- interstitial O near the interface of amorphous HfO2 on amorphous In2O3, 6.9 Å into the amorphous In2O3 from interface 1, bonded to 2 O at charge +2, bonded to 4 In at charge -2: HSE (remark: one site in one model; one charge is only metastable; the glass itself may hold the carrier; its depth differs with its charge; this method missed its lab check) (0/-1) charge transition level above the a-In<sub>2</sub>O<sub>3</sub> VBM 2.60 eV, (0/-1) charge transition level below the CBM of amorphous In<sub>2</sub>O<sub>3</sub> -0.57 eV, (0/-1) charge transition level above the a-HfO<sub>2</sub> VBM 2.79 eV, (0/-1) charge transition level below the CBM of amorphous HfO<sub>2</sub> 2.76 eV